Compound & Space group & Case & Method & Result \\
\hline
Al3In5P3As5 & Pm & antimony on the arsenic site (Sb_{As}) (site 5 of 5), substituted fraction x = 1/10 & evGW0@r2SCAN & theoretical widest gap near the Fermi level 1.408 eV; theoretical gap between filled and empty levels 1.408 eV \\
CuSr2O2At & R-3m & cobalt on the copper site (Co_{Cu}), substituted fraction x = 1/4 & RS-DDH & theoretical widest gap near the Fermi level 3.764 eV; theoretical gap between filled and empty levels 3.764 eV; net spin moment of the cell 2 μB; largest spin moment on one atom 1.980 μB \\